First-principles data

[GGA-PBE] Pb4SnS3Te2 (I4mm): volume = 30.1 Å³/atom
[PET-MAD-S 1.6 (machine-learned potential)] SiGe (P3m1): volume = 21.4 Å³/atom
[TPSS] Li5TiNAs2 (P4/mmm): volume = 13.9 Å³/atom
[WC] YC6 (Pm-3m): volume = 9.0 Å³/atom
[GGA-PBE] GeSiN2O (P21), ε_biax = +2.4% in the (001) plane: volume = 13.6 Å³/atom
[MS2] Ti3AlB (Pm-3m): volume = 15.4 Å³/atom
[EAM (force field)] WCu5 (P6322): volume = 12.5 Å³/atom
[GGA-PBEsol] ScHfFe4 (F-43m): volume = 13.6 Å³/atom
[GGA-PBE] Nb4AsP3 (Cm): volume = 16.5 Å³/atom
[GGA-PBEsol] ScIn2AlN4 (Cmmm): volume = 11.3 Å³/atom
[revPBE] PtCu2 (P-3m1): volume = 13.8 Å³/atom
[GFN1-xTB (tight binding)] zinc-blende SnGe, +1% [111] uniaxial strain: volume = 28.4 Å³/atom